the gas-phase protolysis Pt(MeCp)(CH3)3 + HI → Pt(CH3)3I + MeCpH, MeCpH: 1-methylcyclopentadiene by transition-state theory with Eckart tunneling on ωB97M-V//ωB97X-D3(BJ) (remark: this method missed its lab check on rates) => base-10 logarithm of the high-pressure-limit probability of reaction per collision at 100 °C -14.3, base-10 logarithm of the high-pressure-limit probability of reaction per collision at 200 °C -12.2, base-10 logarithm of the high-pressure-limit probability of reaction per collision at 300 °C -10.9, base-10 logarithm of the high-pressure-limit probability of reaction per collision at 400 °C -9.9
non-crystalline InGaZnO$_{4}$ formed by cooling at 3 kelvin per picosecond, 10 non-hydroxyl O atoms (those within 4 Å of the defect) at interstitial H (charge -1; as a hydroxyl; nearest metals Ga at 2.4 Å, Zn at 2.5 Å, Zn at 2.6 Å, In at 2.7 Å and In at 2.8 Å) by r2SCAN (remark: not checked against measurements; a learned potential made the glass; metals trap two of the electrons, and in HSE06 such forms are almost never as stable as charge +1; includes a lasting rearrangement of the glass; without the cell's charged background, about 0.2 eV higher per unit of positive charge) => mean O 1s binding energy shift in the initial-state approximation, relative to the same atoms without the defect -0.05 eV
Si(100)-(2×1), with one H on each dimer atom, band of the Si-H stretch of SiH bonded to three Si (one mode per cell) at the reacting site before the step Si-H* + Hf(NEtMe)4 → Si-NEtMe* + HfH(NEtMe)3, 1.2 nm² cell by PBEsol (remark: not checked against measurements; rough, from few k-points) => in-plane IR intensity per cell (x + y) 19 km/mol
gas-phase reaction e + Nb(O)H₃ → NbH₃ + O⁺ + 2e by B2GP-PLYP-D3(BJ)//ωB97X-D3(BJ) (remark: not checked against measurements; a structure keeps a stray imaginary mode) => 0 K thermochemical threshold energy 21.85 eV
amorphous oxide with a metal composition of In:Ga:Zn = 1:3:2, O atom (bonded to 1 In, 1 Ga and 1 Zn; 3.02 Å from the defect) at interstitial H (charge -1; as H on metal; nearest metals In at 1.8 Å, Zn at 2.0 Å, In at 2.8 Å, Ga at 2.9 Å and Zn at 3.2 Å) by LAK on r2SCAN geometries (remark: such values missed their lab check; a learned potential made the glass; usually not the lowest form at this charge) => NQCC C_Q for ¹⁷O 4.93 MHz
SiO$_{2}$ glass with six Si atoms per OH group (represented by Si$_{36}$O$_{75}$H$_{6}$), reaction Si-O + HF → Si-F + H-O of one molecule with one Si-O bond, at one 1.62 Å bond picked as typical, with the attacked Si bonded to 4 O, and the leaving O to 2 Si at an angle of 142° to the bond, with the molecule beside it, before it reacts by r2SCAN+rVV10 (remark: the glass is a bond-switching model) => QTAIM charge of the attacked Si center 3.25 e, net atomic charge of the leaving O from Bader analysis -1.63 e, AIM charge on the fluorine atom from the reactant molecule -0.80 e, net Bader charge on the transferring H 0.75 e
TaH adspecies on the Si termination of TaSi$_{2}$(10-12) by rev-vdW-DF2 (remark: the surface itself rearranges) => q$_{ads}$ (Bader) 0.22 e, ΔWF on adsorption, 1.53 nm² per adsorbate -0.28 eV, upper end of the adsorbate's harmonic vibrational spectrum 1340 cm⁻¹
reaction C2H2* → 2 CH* on Al-terminated γ-TiAl(110) by RPBE//rev-vdW-DF2 => forward barrier E$_{a}$,fwd, referenced to the adsorbed reactant 0.37 eV, TS energy vs. gas-phase reactant -1.52 eV
reaction MoCp(NO)* → Mo(NO)* + (Cp)* on Mo(321) by r2SCAN+rVV10//rev-vdW-DF2 (remark: the same calculation in rev-vdW-DF2 missed its lab check; DFT didn't follow the whole path) => forward barrier E$_{a}$,fwd, referenced to the adsorbed reactant 0.90 eV
tetragonal P42/nmc ZrO$_{2}$ with Mg substituting 3.12% of the cation sites and charge-compensating vacancies on 1.56% of the O sites, clamped to the polar phase's (111) plane at -1% biaxial strain, in its own lowest orientation, one quasi-random Zr31MgO63 cell by LDA (remark: the same calculation in r2SCAN+rVV10 missed its lab check) => ΔE relative to the polar Pca2_1 film -6.7 meV per formula unit
ferroelectric orthorhombic hafnium(IV) oxide, fluorine-vacancy pair (F$_{\mathrm{O}}$–V$_{\mathrm{O}}$), in its lowest form at each charge by DD-r2SCAN (remark: the supercell may bias an open shell's anisotropy; not checked against measurements) => P$_{min}$ (q = 0), lowest principal value of the elastic dipole tensor P$_{ij}$ (P > 0 for expansion) -5.4 eV, middle principal value of the elastic dipole tensor P$_{ij}$ at q = 0 (positive = expands the crystal) -1.1 eV, elastic dipole tensor, max. principal value (q = 0, > 0 for expansion) 3.2 eV
Ta(NMe2)5 adsorbed on Ir(111), with a quarter layer of O in fcc hollows (2×2), coverage 0.98 per nm², reacted: split into TaC10H28N5 (on Ir and O) and 2 × H (on Ir), 3 C-H bonds opened and 1 N-H bond formed by vdW-DF2 (remark: not checked against measurements; other products may be lower) => E$_{ads}$ for reactive adsorption from the gas phase (negative if exothermic) -1.61 eV
wurtzite gallium mononitride in P6$_{3}$mc, no. 186, silver at an interstitial site by HSE06 => nearest-neighbour distance d$_{NN}$ of Ag (neighbour: N), charge +1 2.06 Å
CH3 adsorbed on Si-terminated PtSi(011) (axes b < a < c) by optB88-vdW//rev-vdW-DF2 (remark: the same calculation in rev-vdW-DF2 missed its lab check on binding energies) => adsorption free energy in the harmonic approximation at 200 °C and 10 Pa -1.75 eV, adsorption free energy in the harmonic approximation at 300 °C and 10 Pa -1.51 eV, adsorption free energy in the harmonic approximation at 400 °C and 10 Pa -1.28 eV
electron-impact ion-pair formation from gas-phase CH$_{3}$F giving CH$_{2}$F⁺ and H⁻ by CCSD(T)//ωB97X-D3(BJ) (remark: not checked against measurements) => 0 K thermochemical threshold energy 12.56 eV
Mg$_{2}$Ni$_{3}$P in R-3m, no. 166 by r2SCAN + Boltzmann transport (remark: this method missed its lab check) => phonon-limited electrical resistivity along a at 295 K 25.5 μΩ cm, phonon-limited electrical resistivity along c at 295 K 9.34 μΩ cm, directionally averaged electron-phonon resistivity at 295 K 16.2 μΩ cm
α-quartz SiO2 in P3221, B on Si's site next to interstitial H, net spin 1 μB at charge +1 and 0 μB at charge 0 by HSE06 (remark: one vibration describes it poorly; from an extrapolated curve; such values missed their lab check) => Huang–Rhys factor S for relaxation in charge state +1 from the geometry of charge state 0 25
gas-phase reaction TiEt → Ti + Et by a collision-limit estimate on r2SCAN-D4//PBE0-D3(BJ) (remark: not checked against measurements; a ground state's spin is unsure) => log10 k$_{∞}$ (s⁻¹), upper bound, 200 °C -9.6, log10 k$_{∞}$ (s⁻¹), upper bound, 300 °C -5.1, log10 k$_{∞}$ (s⁻¹), upper bound, 400 °C -1.9
4H-SiC(0001) with a monolayer of OH (one on each top Si site), Hf atom (bonded to 4 F, and to 3 O of the surface) of intact adsorbed HfF4, coverage 1.02 per nm² by PBEsol ΔSCF on r2SCAN+rVV10 geometries (remark: not checked against measurements; an idealized termination; less sure for a transition metal in a compound) => Hf 4f7/2 binding energy shift relative to Hf bonded to 4 F in gas-phase HfF$_{4}$ -3.23 eV
amidinate ligand loss (Al(Me-amd)I* → AlI* + Me-amd*) on the Al/Sc termination of Al$_{3}$Sc(111), Me-amd: N,N'-dimethylacetamidinate by RPBE//rev-vdW-DF2 (remark: DFT didn't follow the whole path) => forward barrier E$_{a}$,fwd, referenced to the adsorbed reactant 0.74 eV
gas-phase ion-pair formation e⁻ + SiH3CH2SiH2Me → SiH3CH2SiHCH3⁺ (rearranged) + H⁻ + e⁻, parent molecule: 1,3-disilabutane by PBE0-D3(BJ)//ωB97X-D3(BJ) (remark: not checked against measurements) => 0 K thermochemical threshold energy 9.38 eV
interstitial H in amorphous In-Ga oxide (In:Ga = 1:5), mean over 4 sites with 1 In + 2 Ga around the hydroxyl's O by HSE06 (remark: a learned potential made the glass; not checked against measurements) => lowest single-hop barrier, charge +1, proton hopping to another O 0.98 eV
an isolated pair of neutral Mg and Pt atoms, lowest electronic state found, relative to the separate atoms by scalar-relativistic ωB97M-V (remark: not checked against measurements) => interatomic potential energy U(r) at r = 0.25 Å 8847.0 eV, interatomic potential energy U(r) at r = 0.3 Å 5655.0 eV, interatomic potential energy U(r) at r = 0.35 Å 3800.5 eV, interatomic potential energy U(r) at r = 0.4 Å 2655.3 eV, interatomic potential energy U(r) at r = 0.45 Å 1898.0 eV, interatomic potential energy U(r) at r = 0.5 Å 1377.8 eV
bare (100) face of TiN, surface Ti atom (bonded to 5 N, and to C of the adsorbate; level with the adsorbate-free surface's top heavy atom) beside intact adsorbed CO, coverage 0.86 per nm² by RPBE ΔSCF on r2SCAN+rVV10 geometries (remark: its lab check passed, but had no case like this) => Ti 2p3/2 BE shift from the substrate signal -0.15 eV
F-covered W(110) (8.0 F atoms per nm² on the terrace), etch step *WF3 + *F → WF4(g) (the W is an adatom, and takes F from the terrace), 1.13 nm² cell by r2SCAN+rVV10 (remark: not checked against measurements) => reaction energy to the adsorbed products, before desorption 0.15 eV
the Σ35 (513)[11-2] symmetric tilt grain boundary in fcc Rh by r2SCAN (remark: this method missed its lab check) => GBE 1.358 J/m², V$_{exc}$ per unit area 0.31 Å
a free-standing (01-11) film of 6 cation layers cut from hexagonal (P-3m1) La2O3, indexed on a 3.9 × 3.9 × 6.1 Å cell, 2×1 cell, with 5 HF taken up on each face per 55 Å² cell by r2SCAN+rVV10 (remark: not checked against measurements) => avg. bond length of surface F (CN = 2) 2.38 Å, average Bader charge on surface F atoms bonded to 2 cations -0.80 e, avg. bond length of surface F (CN = 5) 2.73 Å, average Bader charge on surface F atoms bonded to 5 cations -0.84 e, avg. bond length of surface O (CN = 4) 2.46 Å, average Bader charge on surface O atoms bonded to 4 cations -1.36 e
ScF3(100) at its fivefold site, reaction Sc* + 3 F* + 2 SiCl4(g) → Sc vacancy + ScFCl2(g) + 2 SiFCl3(g) at a top Sc atom (originally bonded to 5 F), 1.62 nm² cell by r2SCAN+rVV10 (remark: this method missed its lab check on which materials etch; the vacancy's form may be peculiar to r2SCAN+rVV10) => overall energy of reaction per atom etched 4.56 eV
(Zn, Hf)-codoped w-Al$_{0.67}$Sc$_{0.33}$N with Zn on 2.08% and Hf on 2.08% of cation sites, stress-free, one quasi-random Al30Sc16HfZnN48 cell by r2SCAN+rVV10 => average Bader charge of Al 2.49 e, average Bader charge of Sc 1.88 e, average Bader charge of Zn 1.07 e, average Bader charge of Hf 2.35 e, average Bader charge of N -2.26 e
bare Cu(111) slab, O atom (in CO; bonded to C) of reacted Cr(CO)6 (split into C5CrO5 (on Cu) and CO (on Cu)), coverage 1.14 per nm² by r2SCAN on r2SCAN+rVV10 geometries (remark: other products may be lower) => atoms-in-molecules (AIM) charge on O in the ground state -1.09 e, Q$_{Bader}$ of O (final state, incl. core-hole charge) -0.71 e, change in adsorbate Bader electron population from the ground state to the core-hole state (overestimates electron transfer) 1.03
interstitial H near the interface of orthorhombic Hf0.5Zr0.5O2(100) on amorphous Al2O3, 2.5 Å into the amorphous Al2O3 from interface 2, bonded to 1 O at charge +1, bonded to 2 Al at charge -1 by HSE06 (remark: one site in one model; one charge is only metastable; this method missed its lab check; includes rebonding) => vertical level above valence band of orthorhombic Hf0.5Zr0.5O2 (charge 0 to +1) 0.56 eV, Franck-Condon relaxation energy in charge state +1 after the vertical transition from 0 5.51 eV, ΔQ = (Σ m$_{i}$ ΔR_i²)^½ between charge states +1 and 0 4.5 amu^½ Å
the gas-phase dissociative ionization e⁻ + GeMe3F → GeMe3⁺ + F + 2 e⁻ by B2GP-PLYP-D3(BJ)//ωB97X-D3(BJ) (remark: not checked against measurements) => 0 K thermochemical threshold energy 12.01 eV